Within r2SCAN+U, CoFeCrO4 (space group P4122) is found to have a magnetisation of 0.31 T. Experiment gives CoFeCrO4 (spinel, Fd-3m) a saturation moment per atom of 0.143 μB (4 K).
NiCo2Mn3(PO4)6 (space group P1) was studied in r2SCAN+U, where its magnetisation equals 0.20 T.
UFe2Ge2 (space group I4/mmm) was studied in DFT (r2SCAN), where its magnetisation equals 0.34 T and its spin polarisation at Fermi level equals -44 %.
Within r2SCAN+U, VOF (space group Pnma) is found to have a magnetisation of 0.78 T.